r2SCAN+rVV10 run on α-cristobalite SiO2(101) with 4.9 single silanols per nm², band of the antisymmetric N-C stretch of CH3 bonded to N (mixed with the rock of CH3 bonded to N; one mode per cell) at the reacting site before the step O-Hf(C5H5)(NMe2)(OH)* + H2O → O-Hf(C5H5)(OH)2* + HNMe2 (earlier: HfCp(NMe2)3 binds at O-H and loses NMe2 as HNMe2, then H2O replaces the grafted group's NMe2 with OH, releasing HNMe2), 1.6 nm² cell (remark: such values missed their lab check in r2SCAN+rVV10) finished: harmonic wavenumber = 1149 cm-1